Computed values

We ran r2SCAN on Na1 S3 Si1 Sr3 in No. 2 and found that its volume is 27 Å^3/atom.
When O3 Zr2 in No. 137 is calculated with r2SCAN, the volume is 11 Å^3/atom.
When Al8 La3 Mg1 in No. 115 is calculated with r2SCAN, the volume is 22 Å^3/atom.
When Cu1 Mo2 Nb1 Se6 in No. 10 is calculated with r²SCAN+rVV10, the volume is 20 Å^3/atom.
When Br1 Cu3 F1 Ga1 La5 Si4 in No. 160 is calculated with r²SCAN+rVV10, the volume is 22 Å^3/atom.
We ran r²SCAN+rVV10 on I2 Si1 in No. 176 and found that its volume is 52 Å^3/atom.
When Ag2 Be1 Se4 Si1 in No. 7 is calculated with r²SCAN+rVV10, the volume is 22 Å^3/atom.
We ran r²SCAN+U on Bi11 La1 O42 Te4 W4 in No. 1 and found that its volume is 13 Å^3/atom.
We ran r2SCAN on Ca2 Hf3 Sb6 Y1 in No. 12 and found that its volume is 27 Å^3/atom.
When Al3 W1 in No. 12 is calculated with r2SCAN, the volume is 15 Å^3/atom.
When O5 W2 in No. 15 is calculated with r²SCAN+U, the volume is 12 Å^3/atom.
We ran r2SCAN on Pt3 Sn2 in No. 72 and found that its volume is 19 Å^3/atom.
When Ti3BO in Pnma is calculated with r2SCAN, the volume is 12 Å^3/atom.
When Sn4Se3S5 in R3m is calculated with r2SCAN, the volume is 25 Å^3/atom.
When Be1 Li1 O4 V1 in No. 82 is calculated with r²SCANh, the volume is 11 Å^3/atom.
When Ac3 In1 N1 in No. 221 is calculated with r2SCAN, the volume is 31 Å^3/atom.